Calculated properties

Crystal; Case; Method; Remark; Nuclear quadrupole coupling constant C_Q of ⁷¹Ga [MHz]; Quadrupole asymmetry parameter η
InGaZnO4 (amorphous, quench rate = 3 K/ps); "Ga atom (bonded to 4 O; 3.39 Å from the defect) at an O vacancy (charge +2; the missing O was bonded to 2 In, 1 Ga and 1 Zn; nearest metals In at 2.4 Å, In at 2.5 Å, Zn at 2.5 Å, Ga at 2.9 Å and Ga at 3.4 Å)"; r2SCAN meta-GGA; "such values missed their lab check; a learned potential made the glass"; 15.6; 0.80